## rhombohedral TlIn(BO3)2 in R-3
r²SCAN results
E_f: -2.00 eV per atom

## cubic Ni3Al3Si4 in Im-3m
r²SCAN results
G: 67 GPa
Young's modulus: 175 GPa

## tetragonal Nb2B(321) in I4/mcm
r²SCAN results
surface energy γ: 3.01 J/m²

## monoclinic TiTaS4 in Cc
rev-vdW-DF2 results
mass per unit volume: 5.03 g cm⁻³
formation energy ΔE_cp relative to the most competing phases: 44 meV/atom
N(E_F): 0.35 per eV per atom

## triclinic Ag15CuNbP15N32 in P1
r²SCANh results
magnetic moment per atom: 0.00 Bohr magnetons per atom

## orthorhombic WMo2Ni3Pd3(001) in Pmmn, nonmagnetic calculation
r²SCAN results
vacuum work function: 5.10 eV

## CuMg8Hg2MoTe12 in P1
r²SCAN+rVV10 results
remark: the magnetic order is undecided
magnetic moment per atom: 0.12 Bohr magnetons per atom

## CaNdAlO4 in Cmcm, (010) surface
the study of adsorption in HSE06+D4 (starting from r²SCAN's structures) results
HSE06-D4 E_ad of O: 2.39 eV
H2O adsorption energy (HSE06+D4): -1.05 eV
difference in adsorption energies (O minus H2O) at the HSE06-D4 level: 3.43 eV

## rhombohedral K4Ba4Pt15 in R3m
r²SCAN results
average volume per atom: 21.2 Å3/atom

## orthorhombic Si7C6 in P2221
r²SCAN results
E_f: -0.21 eV per atom

## triclinic AuSeO3 in P-1
optB86b-vdW results
mass per unit volume: 6.87 g cm⁻³
formation energy ΔE_cp relative to the most competing phases: 34 meV/atom

## hexagonal Ta4Rh3(20-21) in P6/mmm
r²SCAN results
surface energy γ: 2.61 J/m²

## monoclinic BaSiBO4F in Cc
r²SCAN results
mass per unit volume: 4.42 g cm⁻³
formation energy ΔE_cp relative to the most competing phases: 44 meV/atom
cohesive energy of the solid: 6.32 eV per atom

## rhombohedral Ti2PTeS in R3m
r²SCAN+D3 results
exfoliation energy per unit area: 32.9 meV/Å²
exfoliation energy excluding the vdW contribution: 6.5 meV/Å²

## monoclinic SrCa2SiO5(102) in P21/c
r²SCAN results
r2SCAN E_ads(CH4, molecular): -0.24 eV

## triclinic Al19VTe10S20 in P1
r²SCAN+rVV10 results
remark: the magnetic order is undecided
magnetic moment per atom: 0.04 Bohr magnetons per atom